Simulation summary

Crystal & Symmetry & Functional & Remark & Result \\
\hline
KIrS2 & P-3m1 & PBEsol & - & elastic stiffness coefficient c13 39.03 GPa; elastic stiffness coefficient c33 111.4 GPa; elastic stiffness coefficient c44 31.01 GPa; Poisson's ratio ν_H in the Hill approximation 0.273; speed of sound (longitudinal, polycrystalline) 4.646 km/s; polycrystalline transverse sound velocity 2.597 km/s \\
CuAu2Zn & #119 & PBEsol & - & elastic stiffness coefficient c13 137.1 GPa; elastic stiffness coefficient c33 197.9 GPa; elastic stiffness coefficient c44 27.47 GPa; direction-averaged ω_p 8.072 eV; intraband plasma energy for polarisation parallel to the basal plane 7.737 eV; ω_p ∥ c 8.704 eV \\
MgAl2Te4 & I-4 & PBEsol & - & elastic stiffness coefficient c13 24.79 GPa; elastic stiffness coefficient c33 42.39 GPa; elastic stiffness coefficient c44 23.38 GPa; Poisson's ratio ν_H in the Hill approximation 0.272; speed of sound (longitudinal, polycrystalline) 3.338 km/s; polycrystalline transverse sound velocity 1.868 km/s \\
CaSnSe2 & #166 & r2SCAN & - & elastic stiffness coefficient c13 38.48 GPa; elastic stiffness coefficient c33 85.20 GPa; elastic stiffness coefficient c44 42.52 GPa; Poisson's ratio ν_H in the Hill approximation 0.254; speed of sound (longitudinal, polycrystalline) 4.399 km/s; polycrystalline transverse sound velocity 2.527 km/s \\
MgCd2F6 & #162 & PBEsol & - & elastic stiffness coefficient c13 69.50 GPa; elastic stiffness coefficient c33 86.76 GPa; elastic stiffness coefficient c44 43.00 GPa; Poisson's ratio ν_H in the Hill approximation 0.338; speed of sound (longitudinal, polycrystalline) 4.983 km/s; polycrystalline transverse sound velocity 2.466 km/s \\
Al6P2As3Sb & #156 & PBEsol & - & elastic stiffness coefficient c13 36.71 GPa; elastic stiffness coefficient c33 148.4 GPa; elastic stiffness coefficient c44 30.10 GPa; Poisson's ratio ν_H in the Hill approximation 0.278; empirically predicted hardness H_V 5.682 GPa; speed of sound (longitudinal, polycrystalline) 5.965 km/s \\
HfCoP & #187 & r2SCAN & - & elastic stiffness coefficient c13 139.2 GPa; elastic stiffness coefficient c33 223.8 GPa; elastic stiffness coefficient c44 98.80 GPa; Poisson's ratio ν_H in the Hill approximation 0.320; speed of sound (longitudinal, polycrystalline) 5.441 km/s; polycrystalline transverse sound velocity 2.797 km/s \\
Ti2GaN & R3m & PBEsol & - & elastic stiffness coefficient c13 99.73 GPa; elastic stiffness coefficient c33 310.7 GPa; elastic stiffness coefficient c44 119.9 GPa; direction-averaged ω_p 3.612 eV; intraband plasma energy for polarisation parallel to the basal plane 3.988 eV; ω_p ∥ c 2.710 eV \\
CsInTe2 & #119 & SG4 & - & elastic stiffness coefficient c13 14.52 GPa; elastic stiffness coefficient c33 30.74 GPa; elastic stiffness coefficient c44 12.90 GPa; Poisson's ratio ν_H in the Hill approximation 0.266; speed of sound (longitudinal, polycrystalline) 2.664 km/s; polycrystalline transverse sound velocity 1.504 km/s \\
In4AlSb5 & #160 & r2SCAN & - & elastic stiffness coefficient c13 24.78 GPa; elastic stiffness coefficient c33 88.52 GPa; elastic stiffness coefficient c44 21.32 GPa; Poisson's ratio ν_H in the Hill approximation 0.275; empirically predicted hardness H_V 3.654 GPa; speed of sound (longitudinal, polycrystalline) 3.818 km/s \\
HfPt2S4Se2 & #164 & rev-vdW-DF2 & - & elastic stiffness coefficient c13 23.17 GPa; elastic stiffness coefficient c33 32.26 GPa; elastic stiffness coefficient c44 18.37 GPa; Poisson's ratio ν_H in the Hill approximation 0.232 \\
RbLiCdTe2 & #119 & PBEsol & - & elastic stiffness coefficient c13 11.28 GPa; elastic stiffness coefficient c33 33.27 GPa; elastic stiffness coefficient c44 7.46 GPa; Poisson's ratio ν_H in the Hill approximation 0.280; speed of sound (longitudinal, polycrystalline) 2.668 km/s; polycrystalline transverse sound velocity 1.474 km/s \\
SrMn2Bi2 & #164 & HSE06 & not the ground state & elastic stiffness coefficient c13 21.51 GPa; elastic stiffness coefficient c33 63.96 GPa; elastic stiffness coefficient c44 22.44 GPa; largest atomic spin magnetic moment 4.742 μB; Poisson's ratio ν_H in the Hill approximation 0.256; speed of sound (longitudinal, polycrystalline) 3.239 km/s \\
AlCoF6 & #148 & PBEsol & - & elastic stiffness coefficient c13 26.97 GPa; elastic stiffness coefficient c33 129.8 GPa; elastic stiffness coefficient c44 61.24 GPa; largest atomic spin magnetic moment 3.105 μB; Poisson's ratio ν_H in the Hill approximation 0.028; speed of sound (longitudinal, polycrystalline) 5.106 km/s \\
PdPbF6 & #148 & HSE12s+SOC & doubtful: it relaxed to a cell whose proportions differ from the given one's by over 8% & elastic stiffness coefficient c13 4.13 GPa; elastic stiffness coefficient c33 22.29 GPa; elastic stiffness coefficient c44 13.13 GPa; Poisson's ratio ν_H in the Hill approximation -0.080; speed of sound (longitudinal, polycrystalline) 1.914 km/s; polycrystalline transverse sound velocity 1.403 km/s \\
Ca3STe2 & #139 & PBEsol & - & elastic stiffness coefficient c13 16.26 GPa; elastic stiffness coefficient c33 103.5 GPa; elastic stiffness coefficient c44 22.08 GPa; Poisson's ratio ν_H in the Hill approximation 0.232; speed of sound (longitudinal, polycrystalline) 4.566 km/s; polycrystalline transverse sound velocity 2.698 km/s \\